{"compound": "Y8C3As2", "space_group": "C2/m, #12", "method": "DFT (r2SCAN)", "ρλ product along the least favorable axis [×10⁻¹⁶ Ω m²]": 63.8, "spin polarization P of the electric current [%]": 31}
{"compound": "Ga9Ru3La2", "space_group": "Cmcm, #63", "method": "DFT (r2SCAN)", "ρλ product along the least favorable axis [×10⁻¹⁶ Ω m²]": 39.0}